Simulation summary

Calculations on AlHMe2 adsorbed on Si(100)-(2×1), with one Cl on each dimer atom (coverage 0.85 per nm², reacted: split into AlCH4Cl (with Cl from the surface, on Cl) and CH3 (on Si), 1 Al-C bond opened) with ωB97M-V//r2SCAN+rVV10 (remark: not checked against measurements; counts from the monomer, though the vapour can be largely dimers; other products may be lower) yield a reactive adsorption energy from the gas (negative if exothermic) of -1.48 eV.
Calculations on NO adsorbed on α-cristobalite SiO2(101) with 2.4 OSiMe3 and 2.4 OH per nm² (coverage 0.61 per nm², reacted: CH3NO (with CH3 from the surface, on Si)) with RPBE-D3//r2SCAN+rVV10 (remark: not checked against measurements; one of several forms of this termination; other products may be lower) yield a reactive adsorption energy from the gas (negative if exothermic) of -0.77 eV.